[EV93] Ir2Rh in I4/mmm, (100) slab, 4.0 Å thick layer: work function = 4.0 eV
[hybrid DFT (HSE06)] Hf2AlB6, (10-10) slab, approximately 9 Å in thickness, {11-20}-oriented in the parent hexagonal frame, niobium in place of the outermost hafnium (remark: doubtful): work function = 4.9 eV